When In3AlGa2P6 in C2/m is calculated with r²SCAN (remark: doubtful: the cell and its end members may not have kept one structure), the energy of mixing from InAlP2 and InGaP2 in the R-3m structure is 1.206 meV/atom.